Computed values

With DFT-r2SCAN, we obtain for monoclinic (P21/c) ZrO2 with Sn on 6.25% of the cation sites (clamped to the polar phase's (111) plane at 0% biaxial strain, in its own lowest orientation, one quasi-random Zr30Sn2O64 cell) (remark: not checked against measurements; the monoclinic phase is strongly distorted) a calculated VBM–CBM gap (counting any defect levels) of 4.47 eV.
With DFT-HSE06, we obtain for sodium- and boron-codoped wurtzite ZnO, with 16.7% and 16.7% of cation sites occupied, respectively (stress-free, one quasi-random Zn32Na8B8O48 cell) (remark: this method missed its lab check) a calculated VBM–CBM gap (counting any defect levels) of 2.46 eV.
Calculations on rock-salt MgO with 2 Li for Mg and 2 F for O in 16 formula units (lowest arrangement found, stress-free, space group Fmmm) with r2SCAN+rVV10 (remark: not checked against measurements) yield a calculated VBM–CBM gap of 5.62 eV.
With HSE06 on r2SCAN+rVV10 geometries, we obtain for Zn0.67Mg0.33O in the zinc blende structure with S on 2.08% of anion sites (stress-free, one quasi-random Zn32Mg16O47S cell) (remark: this method missed its lab check) a calculated VBM–CBM gap (counting any defect levels) of 2.98 eV.
Calculations on polar orthorhombic (Pca21) Hf0.5Zr0.5O2 ((011) film at 0% biaxial strain, one quasi-random Hf16Zr16O64 cell, uniform polarization reversal through the tetragonal structure) with HSE06 on r2SCAN+rVV10 geometries yield a calculated VBM–CBM gap (at the transition state) of 6.06 eV.
Calculations on (Al, Mo) co-doped monoclinic HfO2 (P21/c) with 6.25% Al and 3.12% Mo on the cation sites (stress-free, one quasi-random Hf29Al2MoO64 cell) with DFT (LDA) (remark: not checked against measurements) yield a calculated VBM–CBM gap (counting any defect levels) of 1.76 eV.
With HSE06 on r2SCAN+rVV10 geometries, we obtain for polar o-HfO2 with 6.25% of the cations replaced by Mg and 3.12% of the O sites left vacant as compensation (clamped to the polar phase's (111) plane at -2% biaxial strain, in its own lowest orientation, one quasi-random Hf30Mg2O62 cell) (remark: not checked against measurements) a calculated VBM–CBM gap (counting any defect levels) of 5.48 eV.
With DFT (LDA), we obtain for antipolar o-ZrO2 (Pbca) with 6.25% of cation sites occupied by Al and 3.12% by W (stress-free, one quasi-random Zr29Al2WO64 cell) (remark: not checked against measurements) a calculated VBM–CBM gap (counting any defect levels) of 2.67 eV.